Crystal & Space group & Method & Result \\
\hline
orthorhombic Sm₂ReC₂ & No. 62 & r2SCAN & C_abs/V of a small sphere in water (400–700 nm) 17 μm²/μm³; C_abs/V of a small sphere in water (700–1350 nm) 6.4 μm²/μm³ \\
hexagonal NbRh₃ & No. 194 & r2SCAN & niobium 4d density of states at the Fermi energy per eV per niobium atom 0.33; rhodium 4d density of states at the Fermi energy per eV per rhodium atom 0.61 \\
monoclinic CoMnFe(PO₄)₃ & No. 6 & r2SCAN+U & electron effective mass along the b axis 44 m_0 \\
monoclinic K₂Cu₂GeBr₆ & No. 12 & r2SCAN+rVV10 & mh* at 11° from [101̄] 1.4 m_0; b-axis hole mass mh,b 1.8 m_0; mh* at 23° from [101] 3.6 m_0 \\
trigonal Ba₆PtTi₅O₁₈ & No. 156 & r2SCAN shifted to the HSE06 gap & static refractive index n(0) 2.21; ion-clamped dielectric constant 4.90; index of refraction at 589 nm 2.29; Δn(λ → ∞) 0.008; 589 nm birefringence 0.011; reciprocal dispersive power 22 \\
SrCaFe(PO4)2 & P-1 & r2SCAN+U & slope of Eg versus pressure -1.6 meV/GPa; calculated hydrostatic deformation potential of the gap (dE_g/dlnV) 0.13 eV; calculated direct-gap volume deformation potential aV 0.13 eV; logarithmic volume derivative of the magnetic moment 0.01; bulk modulus 80.4 GPa \\
Cu2NiF9 & C2 & r2SCAN+U & b-axis hole mass mh,b 1.4 m_0; mh* at 19° from [101̄] 1.5 m_0; mh* along [101] 8.0 m_0 \\
orthorhombic CaAg₃Al₅ & No. 63 & r2SCAN & interband contribution to ε2 at 3 eV 15; interband contribution to ε2 at 5 eV 3.6 \\
orthorhombic Sb₂OS₂ & No. 36 & r2SCAN+SOC & spin splitting ΔEVB 0.00 meV; spin splitting ΔCB 10 meV; conduction-band spin-splitting constant α 0.64 eV Å \\
LiAg2PuO4 & P2/m & r2SCAN+U & Ag 4d orbital occupancy per atom 9.7; barycentre of the filled part of the Ag 4d band referenced to the valence band edge Ev -3.17 eV; Pu 6d orbital occupancy per atom 1.6; barycentre of the filled part of the Pu 6d band referenced to the valence band edge Ev -3.91 eV; Pu 5f orbital occupancy per atom 4.8; barycentre of the filled part of the Pu 5f band referenced to the valence band edge Ev -1.70 eV \\
monoclinic ZnAu₂F₈ & No. 12 & r2SCAN+rVV10 & formation energy -1.57 eV atom⁻¹ \\
triclinic Sn₂GeF₆ & No. 2 & r2SCAN & valence-band separation Ev1 − Ev2 0.29 eV \\